Simulation summary

Task: estimate the WC result for N2 Ta1 V1 (P-6) (+1.5% uniaxial strain along [1-100]).
Answer: DOS near EF (about ±0.4 eV) 0.328 states/eV per atom

Task: estimate the DFT-PBE result for S4 Sn1 V1 (P2/m).
Answer: DOS near EF (about ±0.2 eV) 0.453 states/eV per atom, near-EF spin polarization 61.75 % and largest local magnetic moment (spin contribution) 1.063 μB

Task: estimate the DFT-r2SCAN result for Ge1 Si1 W1 (I4mm) (at 12 GPa).
Answer: DOS near EF (about ±0.2 eV) 0.088 states/eV per atom

Q: What does DFT-PBEsol give for Hg1 Se1 Te1 Zn1 (R3m)?
A: The unit cell dimension a is 3.947 angstrom, the cell parameter along the c axis is 20.19 angstrom, the density is 8.639 g/cc and the average nearest-neighbor distance is 2.753 angstrom.